Simulation summary

Compound & Symmetry & Case & Theory & Remark & Density of states within about 0.2 eV of the Fermi level [states/eV per atom] \\
\hline
As1 Ga1 Sc2 Ta2 & F222 & under biaxial strain of -1.6% in the (010) plane & DFT-PBE & doubtful & 0.372 \\